We ran PBE+D3(BJ) on a freestanding sheet of 3R-ZnIn2S4 (thickness 1 layer) (remark: doubtful) and found that its WF is 6.49 eV.
When a neutral Ga vacancy in Al2GaBNP3 (space group Amm2) (32 atoms per supercell, pure elements as reference) is calculated with PBE (remark: doubtful: it includes the strain energy of another functional's geometry), the ΔEf is 3.19 eV.
When a (001)-oriented surface of rutile MoO2 (space group P4_2/mnm) (film thickness 4.8 Å) is calculated with PBE, the separation of the film's two opposite outermost atomic planes is 2.774 Å.
When a thin film exposing the (100) face of intermetallic MgAg3 (approximately 8 Å thick, with Ca on the outermost Mg sites) is calculated with LDA (remark: doubtful), the mean density of states in a window of roughly ±0.2 eV centred on EF is 0.399 states/eV per atom.